Hf₀.₈₈Zr₀.₀₇Si₀.₀₅O₂ glass by r2SCAN+rVV10 (remark: a learned potential made the glass) → density 8.797 g/cm³, Young's modulus 148 GPa, mean coordination of the cations 6.27, mean bond length 2.091 Å, formation energy -3.68 eV/atom
SiMgBOxNy glass (Si:Mg:B = 66:22:12, O:N = 57:43) by r2SCAN+rVV10 (remark: a learned potential made the glass) → mean bond length 1.767 Å, formation energy -2.05 eV/atom
SiBOxNy glass (Si:B = 58:42, O:N = 82:18) by r2SCAN with HSE06's shift (remark: a learned potential made the glass) → calculated Tauc gap 5.67 eV, refractive index at 633 nm 1.558
Al₀.₅₄Si₀.₄₁Sc₀.₀₅O₁.₇₀₅ glass by DFT-HSE06 (remark: a learned potential made the glass) → calculated gap with tail states 5.18 eV
Ge₂₉S₅₃Sb₁₈ glass by r2SCAN+rVV10 (remark: a learned potential made the glass) → density 3.832 g/cm³, Young's modulus 26.5 GPa, mean coordination 2.78, mean bond length 2.396 Å, formation energy -0.186 eV/atom
As₃₅Se₆₅ glass by r2SCAN+rVV10 (remark: a learned potential made the glass) → density 4.416 g/cm³, Young's modulus 15.2 GPa, mean coordination 2.36, mean bond length 2.420 Å, formation energy -0.0276 eV/atom
amorphous Ti69Ga23Ta8 oxide by DFT-r2SCAN (remark: a learned potential made the glass) → static dielectric constant 25.4
Ga₂₈Ge₂₂Se₃₅Te₁₅ glass by DFT-r2SCAN (remark: a learned potential made the glass) → static dielectric constant 16.8